Computed values

F6KRe (R-3m)
functional: r²SCAN
potassium 3p occupation number per atom: 6.0
VBM-referenced center of mass of the occupied K 3p partial DOS: -12.34 eV
rhenium 5d occupation number per atom: 4.0
VBM-referenced center of mass of the occupied Re 5d partial DOS: -5.13 eV
fluorine 2p occupation number per atom: 5.5
VBM-referenced center of mass of the occupied F 2p partial DOS: -5.20 eV

ClH2O2Y (P2_1/m)
functional: r2SCAN+rVV10
energy above the hull (EAH): 0.0 meV/atom
cohesive energy (E_coh): 5.03 eV per atom
mass density: 3.76 g/cm^3

CoFeGe4 (Cmmm)
functional: r²SCAN
principal EFG component Vzz at the Fe site: 0.86 ×10²¹ V/m²
Fe-site field-gradient asymmetry parameter: 0.19
principal EFG component Vzz at the Co site: 5.38 ×10²¹ V/m²
Co-site field-gradient asymmetry parameter: 0.09
unsigned quadrupole coupling constant (QCC) of Co: 54.6 MHz
highest ν_NQR(Co): 11.7 MHz

FeCuSn4 (I4/mcm)
functional: r²SCAN
principal EFG component Vzz at the Fe site: 4.30 ×10²¹ V/m²
Fe-site field-gradient asymmetry parameter: 0.00
principal EFG component Vzz at the Cu site: -2.09 ×10²¹ V/m²
Cu-site field-gradient asymmetry parameter: 0.00
unsigned quadrupole coupling constant (QCC) of Cu: 11.1 MHz
highest ν_NQR(Cu): 5.57 MHz

Br2Cl4K2W (I4/m)
functional: r2SCAN+U+rVV10
energy above the hull (EAH): 0.0 meV/atom
mass density: 3.77 g/cm^3

BaF5La (C2/c)
functional: r²SCAN
G: 17.1 GPa
modulus of elasticity in tension: 47.2 GPa
lateral contraction ratio ν: 0.38
mass density: 5.33 g/cm^3
bulk modulus under hydrostatic loading: 63.7 GPa
A^U: 11

SrLa4Y3Te8 (R-3m)
functional: r2SCAN+rVV10
principal EFG component Vzz at the Sr site: 0.02 ×10²¹ V/m²
principal EFG component Vzz at the Y site: 0.23 ×10²¹ V/m²
Y-site field-gradient asymmetry parameter: 0.56

As4Hf3Ni2Pd2 (Pm)
functional: r²SCAN
nearest-neighbour Ni–As distance: 2.34 Å
nearest-neighbour Pd–As distance: 2.51 Å
nearest-neighbour Hf–As distance: 2.64 Å

F3Ir2O2 (C2/c)
functional: r²SCAN
absolute local spin moment on Ir including SOC: 0.07 μ_B

La3NiZn (C2/m)
functional: r²SCAN
closest Zn–Zn contact distance: 2.46 Å
closest Ni–Ni contact distance: 2.70 Å
nearest-neighbour La–Ni distance: 2.90 Å
closest La–La contact distance: 3.20 Å

In4Mg (C2)
functional: r²SCAN
closest In–In contact distance: 3.02 Å
nearest-neighbour Mg–In distance: 3.02 Å

Ge2NiY3Zn3 (P-62m)
functional: r²SCAN
Fermi-level DOS projected onto Y 4d orbitals (per eV per Y atom): 0.55
Fermi-level DOS projected onto Ni 3d orbitals (per eV per Ni atom): 0.29
Fermi-level DOS projected onto Zn 3d orbitals (per eV per Zn atom): 0.011
Fermi-level DOS projected onto Ge 4s orbitals (per eV per Ge atom): 0.005
Fermi-level DOS projected onto Ge 4p orbitals (per eV per Ge atom): 0.21